Calculated properties

[B2GP-PLYP-D3(BJ)//ωB97X-D3(BJ)] gaseous FeCl(CO)3, name: tricarbonylchloroiron (remark: not checked against measurements; a ground state's spin is unsure; spin-contaminated): adiabatic electron affinity (AEA) = 1.98 eV